Calculated properties

Calculations on TiReS4 [P-3m1] with r2SCAN yield a theoretical VBM–CBM gap of 0.00 eV.